Q: What does DFT (r2SCAN) give for La-site Sr (Sr_La) (site 1 of 2) in IrLa2Ca [R3m] (on 1 of 14 sublattice sites)?
A: The substitution energy is 0.60 eV.

Task: estimate the hybrid DFT (HSE06) result for a (10-10) film of MgAl2B6 (about 14 Å thick ({11-20} on the underlying hexagonal axes)).
Answer: electronic density of states near the Fermi level (within about 0.2 eV) 0.132 states/eV per atom

Q: What does LMBJ give for a neutral vacancy on the H sublattice (V_H) in BaHSI [P63mc] (cell size N_atoms = 32)?
A: The total magnetic moment per cell is 1 μB.

Q: What does hybrid DFT (HSE06) give for Au5YLa4 [P4/mmm]?
A: The computed energy gap is 0.00 eV.